Calculated properties

## monoclinic MgSn2O3 (C2/m, no. 12)
DSH results
computed band-gap energy: 2.68 eV